Computed values

Bi5Sb3O14 (space group P-1) was studied in hybrid DFT (HSE06) (remark: doubtful: it includes the strain energy of another functional's geometry), where its mixing enthalpy with respect to P-1 Bi4O7 and P-1 Sb4O7 equals -46.48 meV/atom.